First-principles data

- a-SiO2 surface at a coverage of 4.1 OH/nm², band of the Si-O stretch of OH bonded to Si (mixed with the bend of OH bonded to Si; motion of the slab's own bonds; the higher in wavenumber of 2 such; 2 modes per cell) at the reacting site after the step O-H* + Si(nPr)(OMe)3 → O-Si(OMe)3* + C3H8, 1.5 nm² cell: DFT-PBEsol (remark: one small patch, and a learned potential made the glass; the product may have lower forms) mean length of the stretching bonds 1.615 Å
- otherwise H-terminated Si(111), band of the Si-Cl stretch of Cl bonded to Si (one mode per cell) at the reacting site after the step SiHCl3(g) → SiHCl2* + Cl* (at two neighbouring top atoms (bare Si and bare Si)), 1.2 nm² cell: r2SCAN+rVV10 (remark: the product may have lower forms) mean length of the stretching bonds 2.083 Å, Cartesian force constant between the bond's two atoms (along the bond) 13.1 eV/Å²
- a-InGaZnO4 surface at a coverage of 6.9 OH/nm², band of the Al-O stretch of O bonded to Al, Ga and In (mixed with the Ga-O stretch of O bonded to Al, Ga and In; the higher in wavenumber of 2 such; one mode per cell) at the reacting site after the step O-H* + O-AlMe2* → (O)2AlMe* + CH4 (earlier: AlMe3 monomer binds at O-H and loses Me as CH4), 1.2 nm² cell: r2SCAN+rVV10 (remark: one small patch, and a learned potential made the glass; the product may have lower forms) mean length of the stretching bonds 1.800 Å